- distorted, bare (100) slab of cubic TaN, C atom (bonded to 2 O and C, and to Ta of the surface) of intact adsorbed CF3COOH, coverage 0.65 per nm²: r2SCAN ΔSCF on r2SCAN+rVV10 geometries (remark: not checked against measurements; the thin slab distorts; the surface is metastable, as it has a lower form; the slab is probably too thin, so it may be 0.4 eV off) work-function-corrected C 1s BE shift (adsorbate-free surface Φ added) relative to C bonded to 2 O and C in gas-phase CF3COOH -6.21 eV, initial-state component of the C 1s binding-energy shift with respect to C bonded to 2 O and another C in the free CF3COOH molecule (vacuum-referenced by adding the adsorbate-free surface's work function) -2.64 eV, C 1s binding-energy shift due to final-state screening (relative to C with bonds to 2 O and C in CF3COOH vapour, after adding the adsorbate-free surface's work function) -3.57 eV
- hydroxylated α-Al2O3(0001) surface with 15.3 bridging OH groups per nm², C atom (in a molecule with no bond to the surface; bonded to 3 H and N; one of 4 alike) of intact adsorbed Mo(NtBu)2(NMe2)2, coverage 0.73 per nm²: HSE06 ΔSCF on r2SCAN+rVV10 geometries (remark: not checked against measurements) C 1s core-level shift (CLS) vs. C bonded to 3 H and N in gas-phase Mo(NtBu)2(NMe2)2 -0.87 eV
- AlN(10-10) (clean surface), C atom (in C2H6N; bonded to 3 H and N; C-N 1.45 Å) of reacted ZrCp(NMe2)3 (split into C9H17N2Zr (on Al and N) and C2H6N (on Al)), coverage 0.59 per nm²: HSE06 ΔSCF on r2SCAN+rVV10 geometries (remark: not checked against measurements; other products may be lower) C 1s XPS peak shift on the binding-energy scale, referenced to the C site bonded to 3 H and N in the gas-phase ZrCp(NMe2)3 precursor -0.84 eV
- clean Ru(0001) surface, C atom (bonded to 2 H, N and C) of intact adsorbed (3-aminopropyl)triethoxysilane, coverage 0.63 per nm²: r2SCAN ΔSCF on r2SCAN+rVV10 geometries (remark: not checked against measurements) core-level C 1s binding-energy shift (relative to C bonded to 2 H, N and C in gaseous APTES, after adding the adsorbate-free surface's work function) 0.37 eV, initial-state part of the C 1s shift (relative to C bonded to 2 H, N and C in gaseous APTES, after adding the adsorbate-free surface's work function) 2.49 eV, final-state (screening) part of the C 1s shift (relative to C bonded to 2 H, N and C in gaseous APTES, after adding the adsorbate-free surface's work function) -2.12 eV
- (101) face of alpha-cristobalite SiO2 carrying 4.9 hydroxyls per square nanometre as single silanols, C atom (in C4H12N2Sb; bonded to 3 H and N; one of 4 alike) of the adsorbed product of the step O-H* + Sb(NMe2)3 → O-Sb(NMe2)2* + HNMe2, coverage 0.61 per nm²: r2SCAN ΔSCF on r2SCAN+rVV10 geometries (remark: not checked against measurements; the product may have lower forms; less sure, as electrons probably drifted into a level that the hole pulls down) core-level C 1s binding-energy shift (relative to C bonded to 3 H and N in gaseous Sb(NMe2)3) 0.17 eV, final-state (screening) part of the C 1s shift (relative to C bonded to 3 H and N in gaseous Sb(NMe2)3) -0.56 eV
- bare TiN(100), C atom (in C2H5; bonded to 3 H and C; one of 2 alike) of the adsorbed product of the step ZnEt* → Zn* + Et* (earlier: ZnEt2 dissociates at its bond to Et), coverage 0.86 per nm²: r2SCAN ΔSCF on r2SCAN+rVV10 geometries (remark: not checked against measurements; the product may have lower forms) C 1s core-level shift vs. C bonded to 3 H and C in gaseous DEZ (adsorbate-free surface work function added) -2.60 eV, initial-state part of the C 1s shift (relative to C bonded to 3 H and C in gaseous ZnEt2, after adding the adsorbate-free surface's work function) -0.53 eV, final-state (screening) part of the C 1s shift (relative to C bonded to 3 H and C in gaseous ZnEt2, after adding the adsorbate-free surface's work function) -2.07 eV
- clean Mo(110) surface, C atom (in C4H11NSi; bonded to 2 H, N and C, and to Mo of the surface) of reacted SiH3(NEt2) (split into C4H11NSi (on Mo) and 2 × H (on Mo)), coverage 0.89 per nm²: RPBE ΔSCF on r2SCAN+rVV10 geometries (remark: not checked against measurements; other products may be lower) core-level C 1s binding-energy shift (relative to C bonded to 2 H, N and C in gaseous SiH3(NEt2), after adding the adsorbate-free surface's work function) -0.87 eV
- β-Si3N4 (10-10) with surface densities of 4.5 nm⁻² for NH2 and 4.5 nm⁻² for NH, C atom (bonded to 3 H and Ga; C-Ga 1.99 Å) of intact adsorbed GaMe3, coverage 0.76 per nm²: PBEsol ΔSCF on r2SCAN+rVV10 geometries (remark: not checked against measurements) C 1s core-level shift relative to C bonded to 3 H and Ga in gas-phase GaMe3 -2.04 eV